First-principles data

compound, case, theory, remark, result
freestanding (110)-oriented tetragonal Hf₀.₅Zr₀.₅O₂ (P42/nmc) thin film with a thickness of 6 cation layers, "indexed on a 3.6 × 3.6 × 5.2 Å cell, Hf and Zr in alternate planes, 2×1 cell, bare, held to its symmetry", r2SCAN+rVV10, not checked against measurements; keeps its phase only while its symmetry is held; the k-mesh can miss a band edge, depth of the bulk conduction band minimum below the mean vacuum level of the two faces 3.36 eV
Pca2_1 HfO₂ (011) slab in vacuum (8 cation layers), "bulk P along [001], 1 surface oxygen per face per 37 Å² cell replaced, each by 2 chlorine atoms", r2SCAN+rVV10, not checked against measurements; it may have no barrier to the lower form; only metastable; the k-mesh can miss a band edge, "electron affinity χ of the positively poled surface, referenced to the bulk conduction band minimum 3.04 eV; χ (bulk CBM, P⁻ surface) 4.43 eV"
a free-standing (011) film of 8 cation layers cut from polar orthorhombic (Pca21) ZrO2, "polar axis c, at -1.5% biaxial strain, with 1 × (OH⁻ added on the positive face and H⁺ added on the negative face) per 37 Å² cell", r2SCAN+rVV10, not checked against measurements; sensitive to the arrangement of H; the k-mesh can miss a band edge, "electron affinity χ of the positively poled surface, referenced to the bulk conduction band minimum 2.74 eV; χ (bulk CBM, P⁻ surface) 1.86 eV"